First-principles data

We ran DFT (r2SCAN) on tetragonal Al4Ca2Ga3Pd (#115) and found that its unscreened plasma energy of free electrons is 4.43 eV, its least unscreened plasma energy over polarisations is 2.70 eV, its lowest plasmon is 13.65 eV, its sunlight absorbed by an opaque piece is 42 %, its daylight through a 10 nm film is 17 % and its width of hyperbolic range is 0.00 eV.

When Sc8SbAs3Te4 (R-3m) is calculated with DFT (r2SCAN), the unscreened plasma energy of free electrons is 3.19 eV, the least unscreened plasma energy over polarisations is 2.43 eV, the lowest plasmon is 16.73 eV, the sunlight absorbed by an opaque piece is 62 %, the daylight through a 10 nm film is 44 % and the width of hyperbolic range is 0.20 eV.